Simulation summary

one CO molecule on free-standing monolayer 1H-MoS2, vacancy of one Mo plus all six S neighbours; HSE06-D3(BJ) on r2SCAN+rVV10 geometries (remark: r2SCAN+rVV10 missed its lab check on the few such cases measured; the molecule can also react with the sheet); adsorption energy at the physisorption minimum (negative for binding): -0.227 eV